Relaxed structures from a DFT study of the aqueous equilibrium [Cu(H2O)6]²⁺ + C6H18N4 ⇌ [Cu(C6H18N4)(H2O)]²⁺ + 5 H2O; ligand, in any protonation state: triethylenetetramine

They can include metastable forms and fragments. Learned potentials proposed many of the starting structures.

A dissolved species (6 C, 1 Cu, 20 H, 4 N and 1 O atoms, charge +2, doublet), relaxed in B3LYP-D4 in a continuum of water:
32
pbc="F F F"
Cu 0.46 -0.249 -0.329
N 2.045 0.953 -0.783
C 2.436 1.67 0.456
C 1.172 2.048 1.216
N 0.376 0.822 1.416
C -1.065 0.984 1.692
C -1.723 -0.386 1.574
N -1.339 -1.023 0.291
C -2.242 -0.81 -0.859
C -1.538 -1.329 -2.105
N -0.211 -0.674 -2.223
H 1.751 1.62 -1.503
H 2.838 0.438 -1.175
H 3.049 0.986 1.061
H 3.039 2.563 0.233
H 0.569 2.751 0.622
H 1.418 2.534 2.174
H 0.804 0.255 2.155
H -1.473 1.678 0.943
H -1.244 1.415 2.691
H -2.817 -0.303 1.664
H -1.365 -1.038 2.384
H -1.229 -2.03 0.435
H -2.441 0.27 -0.948
H -3.206 -1.324 -0.71
H -2.154 -1.157 -3
H -1.371 -2.412 -2.01
H -0.296 0.218 -2.719
H 0.434 -1.247 -2.772
O 1.736 -2.06 0.23
H 2.38 -2.298 -0.456
H 1.207 -2.863 0.358

A dissolved species (6 C, 1 Cu, 18 H and 4 N atoms, charge +2, doublet), relaxed in B3LYP-D4 in a continuum of water:
29
pbc="F F F"
Cu 0.394 0.312 0.424
N -0.169 1.219 2.144
C -1.629 1.499 2.066
C -2.307 0.398 1.259
N -1.581 0.275 -0.02
C -1.833 -0.909 -0.869
C -0.672 -1.032 -1.851
N 0.58 -1.049 -1.063
C 1.854 -0.763 -1.75
C 2.906 -0.511 -0.675
N 2.401 0.523 0.268
H 0.355 2.07 2.36
H 0.029 0.56 2.904
H -1.756 2.466 1.558
H -2.074 1.578 3.069
H -3.373 0.628 1.101
H -2.236 -0.568 1.783
H -1.739 1.124 -0.576
H -2.795 -0.826 -1.4
H -1.876 -1.792 -0.215
H -0.64 -0.158 -2.519
H -0.77 -1.937 -2.471
H 0.656 -1.951 -0.58
H 2.157 -1.594 -2.407
H 1.711 0.135 -2.371
H 3.861 -0.207 -1.128
H 3.078 -1.432 -0.098
H 2.898 0.478 1.161
H 2.572 1.463 -0.106

A dissolved species (6 C, 1 Cu, 20 H, 4 N and 1 O atoms, charge +2, doublet), relaxed in B3LYP-D4 in a continuum of water:
32
pbc="F F F"
Cu 0.423 0.832 -0.319
N 1.049 -1.907 -2.298
C -0.399 -2.234 -2.201
C -1.047 -1.766 -0.909
N -1.264 -0.3 -0.829
C -2.289 0.072 0.183
C -1.639 0.198 1.552
N -0.546 1.179 1.425
C 0.462 1.225 2.502
C 1.625 2.071 2.005
N 2.06 1.547 0.688
H 1.211 -0.826 -2.257
H 1.581 -2.342 -1.534
H -0.896 -1.783 -3.073
H -0.507 -3.324 -2.271
H -0.459 -2.094 -0.037
H -2.026 -2.27 -0.849
H -1.589 0.023 -1.744
H -3.106 -0.667 0.201
H -2.713 1.042 -0.116
H -2.376 0.51 2.309
H -1.204 -0.76 1.872
H -0.956 2.114 1.318
H 0.79 0.193 2.702
H 0.039 1.639 3.432
H 2.45 2.07 2.733
H 1.296 3.111 1.861
H 2.578 2.252 0.159
H 2.695 0.751 0.807
O 1.203 0.684 -2.061
H 1.442 -2.263 -3.177
H 2.111 1.021 -2.074

A dissolved species (6 C, 1 Cu, 20 H, 4 N and 1 O atoms, charge +2, doublet), relaxed in B3LYP-D4 in a continuum of water:
32
pbc="F F F"
Cu -0.152 0.157 0.568
N 0.028 -1.388 1.906
C 1.338 -2.047 1.678
C 1.719 -1.91 0.21
N 1.672 -0.474 -0.133
C 1.789 -0.118 -1.568
C 0.403 0.018 -2.186
N -0.396 0.91 -1.321
C -1.846 0.985 -1.582
C -2.528 1.484 -0.315
N -2.128 0.606 0.812
H -0.076 -1.105 2.883
H -0.738 -2.04 1.714
H 1.314 -3.106 1.976
H 2.085 -1.535 2.302
H 2.72 -2.332 0.024
H 0.998 -2.442 -0.429
H 2.402 0.012 0.394
H 2.316 0.846 -1.626
H 2.389 -0.864 -2.113
H 0.474 0.403 -3.217
H -0.105 -0.957 -2.221
H 0.004 1.853 -1.343
H -2.199 -0.028 -1.828
H -2.071 1.643 -2.437
H -3.621 1.506 -0.443
H -2.191 2.505 -0.083
H -2.669 -0.263 0.795
H -2.325 1.051 1.711
O 0.668 1.948 1.741
H 0.274 2.784 1.445
H 0.452 1.899 2.686

A dissolved species with 12 outer waters (6 C, 1 Cu, 44 H, 4 N and 13 O atoms, charge +2, doublet), relaxed in B3LYP-D4 in a continuum of water:
68
pbc="F F F"
Cu 0.05 -0.624 -0.476
N -0.315 -2.263 0.716
C 0.778 -3.234 0.499
C 1.211 -3.171 -0.96
N 1.572 -1.775 -1.267
C 1.741 -1.432 -2.697
C 0.428 -0.904 -3.264
N -0.055 0.16 -2.368
C -1.439 0.623 -2.56
C -1.865 1.351 -1.293
N -1.641 0.461 -0.131
H -0.449 -2.078 1.715
H -1.195 -2.669 0.378
H 0.472 -4.258 0.765
H 1.623 -2.955 1.148
H 2.056 -3.853 -1.152
H 0.378 -3.469 -1.615
H 2.432 -1.532 -0.765
H 2.508 -0.647 -2.759
H 2.098 -2.298 -3.275
H 0.571 -0.539 -4.295
H -0.331 -1.701 -3.29
H 0.581 0.971 -2.423
H -2.078 -0.258 -2.727
H -1.53 1.281 -3.441
H -2.918 1.668 -1.36
H -1.25 2.251 -1.159
H -2.437 -0.179 -0.019
H -1.581 1.001 0.736
O 1.399 0.631 0.847
H 1.252 1.591 0.641
H 1.147 0.518 1.795
O -3.941 -1.4 0.358
H -4.854 -1.353 0.038
H -3.601 -2.285 0.082
O -1.064 -1.765 3.623
H -1.953 -1.371 3.437
H -1.166 -2.301 4.423
O 1.634 2.574 -2.447
H 2.583 2.452 -2.176
H 1.65 3.18 -3.202
O -1.776 1.812 2.859
H -0.914 1.405 3.098
H -2.407 1.059 2.84
O 1.017 3.213 0.161
H 1.036 3.113 -0.817
H 0.107 3.501 0.422
O -3.359 -0.495 2.852
H -3.635 -0.851 1.969
H -4.148 -0.534 3.414
O 0.561 0.372 3.419
H 0.054 -0.46 3.605
H 1.134 0.524 4.186
O 3.829 -0.118 -0.031
H 2.987 0.165 0.413
H 4.466 -0.263 0.685
O -1.46 3.883 1.115
H -1.644 3.116 1.714
H -2.145 3.837 0.431
O 4.144 2.257 -1.447
H 4.11 1.395 -0.97
H 4.059 2.932 -0.734
O -2.749 -3.744 -0.409
H -2.802 -3.927 -1.36
H -3.025 -4.569 0.021
O 3.564 4.156 0.534
H 3.884 3.923 1.419
H 2.611 3.901 0.528
